{"formula": "α-quartz silica", "sg": "P3_221, trigonal", "xc": "SevenNet-0 (machine-learned potential)", "total-energy difference E − E_P41212 [meV atom⁻¹]": 7.55}